We ran HSEsol on BeCaHP (P3m1) and found that its theoretical direct gap Eg,dir is 2.886 eV.
We ran SevenNet-l3i5 (machine-learned potential) on Al3As6GaIn2 (P31m) and found that its formation energy per atom is -0.37 eV per atom.
We ran GGA-PBEsol on Na2AcYSe4 (P2/m) and found that its cell volume per atom is 27.3 Å³/atom.
We ran GGA-PBEsol on InNTi3 (Pm-3m) (+4.5% strain applied along the [001] axis) and found that its lowest optical phonon frequency at Γ (imaginary shown as negative) is 164.2 cm-1.
When Mo3Se7TaTe (P3m1) (under 1.5 GPa) is calculated with HSE06+D3(BJ), the theoretical band gap Eg is 0.00 eV.
We ran SevenNet-l3i5 (machine-learned potential) on Al3Cu2Sr (P6/mmm) and found that its lowest optical phonon frequency at Γ (imaginary shown as negative) is 95.68 cm-1.
When Mg3InGaO6 (R3m) is calculated with r²SCAN, the cell volume per atom is 11.7 Å³/atom.
We ran GGA-PBEsol on Sc3Al2N5 (R-3m) (+2% biaxial strain in the (0001) plane) (remark: without LO-TO splitting) and found that its highest phonon wavenumber at q = 0 (without LO–TO splitting) is 706 cm-1.